{"compound": "AlBNAs", "space_group": "P3m1", "method": "LDA", "harmonic average of the effective mass of holes over crystal directions [m_0]": 0.328, "isotropic shear modulus μ (Hill approximation) [GPa]": 108.5, "Young's modulus (Voigt–Reuss–Hill average) [GPa]": 264.2, "single-crystal elastic constant C11 [GPa]": 346.9, "single-crystal elastic constant C12 [GPa]": 74.87}
{"compound": "SnSiO4", "space_group": "Pmma", "system": "at 6 GPa", "method": "r²SCAN", "remark": "doubtful", "harmonic average of the effective mass of holes over crystal directions [m_0]": 1.550}
{"compound": "CaBi2SnO6", "space_group": "R-3", "system": "-0.75% biaxial strain in the (0001) plane", "method": "GGA-PBE", "remark": "doubtful", "harmonic average of the effective mass of holes over crystal directions [m_0]": 4.826}
{"compound": "ScGaO3", "space_group": "R32", "system": "using the ScAlO3 cell parameters", "method": "LDA", "remark": "doubtful", "harmonic average of the effective mass of holes over crystal directions [m_0]": 2.422}
{"compound": "Al2BN3", "space_group": "P6_3mc", "method": "GGA-PBEsol", "harmonic average of the effective mass of holes over crystal directions [m_0]": 0.790}
{"compound": "HfZrO4", "space_group": "P-4m2", "system": "+3% uniaxial strain along [110]", "method": "vdW-DF2", "remark": "doubtful", "harmonic average of the effective mass of holes over crystal directions [m_0]": 1.536}
{"compound": "InAlPAs", "space_group": "P3m1", "method": "GGA-PBEsol", "harmonic average of the effective mass of holes over crystal directions [m_0]": 0.177, "isotropic shear modulus μ (Hill approximation) [GPa]": 33.61, "Young's modulus (Voigt–Reuss–Hill average) [GPa]": 86.65, "single-crystal elastic constant C11 [GPa]": 116.0, "single-crystal elastic constant C12 [GPa]": 48.40}
{"compound": "HfSnTe2Se2", "space_group": "C2", "system": "uniaxial strain ε = -0.75% along [100]", "method": "GLLB-SC", "harmonic average of the effective mass of holes over crystal directions [m_0]": 0.709}
{"compound": "CaTi2O5", "space_group": "Pmmn", "system": "at p = 10 GPa", "method": "GGA-PBE", "harmonic average of the effective mass of holes over crystal directions [m_0]": 2.089}
{"compound": "K4ZnP2", "space_group": "R-3m", "system": "applied [0001]–[1-100] shear of +1.5%", "method": "GGA-PBE", "remark": "doubtful", "harmonic average of the effective mass of holes over crystal directions [m_0]": 2.519}
{"compound": "Hf5S6Se4", "space_group": "Cm", "system": "-2% biaxial strain in the (001) plane", "method": "r²SCAN", "harmonic average of the effective mass of holes over crystal directions [m_0]": 0.296}
{"compound": "tridymite-type aluminium phosphate", "space_group": "P6_3mc", "system": "ε_biax = +2.4% in the (0001) plane", "method": "PBE+D3(BJ)", "remark": "doubtful", "harmonic average of the effective mass of holes over crystal directions [m_0]": 1.801}
{"compound": "CsPbBr2Cl", "space_group": "P4/mmm", "system": "ε_biax = -0.8% in the (100) plane", "method": "WC", "harmonic average of the effective mass of holes over crystal directions [m_0]": 0.143, "elastic strain energy [meV per atom]": 1.015, "average in-plane stress (tensile positive) [GPa]": -0.533}
{"compound": "Y3Sc2InN6", "space_group": "P3m1", "method": "GGA-PBEsol", "harmonic average of the effective mass of holes over crystal directions [m_0]": 0.422}
{"compound": "YH2Cl", "space_group": "P6/mmm", "method": "GGA-PBE", "remark": "doubtful", "harmonic average of the effective mass of holes over crystal directions [m_0]": 0.105}
{"compound": "Mg2HfGeO6", "space_group": "R3", "method": "LAK", "remark": "doubtful", "harmonic average of the effective mass of holes over crystal directions [m_0]": 1.737}